Q: What does PBE0-D3(BJ)/SMD//B3LYP-D4 with no outer waters and a literature proton hydration energy give for the reduction half-reaction [Co(C2H6O7P2)(H2O)4]⁺ + e⁻ → [Co(C2H6O7P2)(H2O)4] in water (ligand, in any protonation state: 1-hydroxyethane-1,1-diphosphonate) (remark: the same calculation in ωB97M-V/SMD missed its lab check; the method's mean absolute error on like measurements is 0.38 V)?
A: The E⁰ vs. standard hydrogen electrode is 2.08 V.